Calculated properties

Zn4P6N12S (space group I-43m), S on Zn's site
functional: r2SCAN with HSE06 band edges
zero-phonon energy for hole capture at a centre of charge -2: 2.92 eV
Franck-Condon shift d$_{FC}$ for capture of a hole by a center of charge -2: 0.60 eV
mean phonon energy ħω for hole capture at q = -2: 54 meV
Huang–Rhys factor S (lower bound, hole capture, q = -2): 11.0
classical hole capture barrier (q = -2): 2.24 eV
vertical emission energy for radiative hole capture by the -2 state: 2.32 eV